r2SCAN run on iridium (Ir) (space group No. 225), Cl-O pair (both atoms off-center substitutionals on Ir sites), supercell of 108 sites, Cl and O 2.23 Å apart on sites 2.72 Å apart, no host atom adjacent to both, 4 Ir around Cl, 2 Ir around O (remark: this method missed its lab check on indium's pairs in Cu and Ag; may include binding to the vacancies beside the guests; the interaction reaches far, so further shells and periodic images may matter) finished: binding energy (positive for attraction) = 0.897 eV
RPBE on rescaled r2SCAN geometries run on copper (Cu) (space group No. 225), Co-P complex formed by replacing two Cu atoms with one Co and one P, supercell with 108 lattice sites (remark: the same calculation in r2SCAN missed its lab check on indium's pairs in Cu and Ag) finished: binding energy (most stable structure identified, positive for attraction and negative for repulsion) = 0.166 eV
r2SCAN run on molybdenum (Mo) (space group No. 229), interstitial N paired with F sitting off-centre in the Mo vacancy, supercell of 108 sites, d(F–N) = 2.76 Å, 2 host neighbors in common, CN(F–Mo) = 5, CN(N–Mo) = 4 (remark: not checked against measurements; may include binding to the vacancy beside F; the interaction reaches far, so further shells and periodic images may matter) finished: binding energy (positive for attraction) = 0.328 eV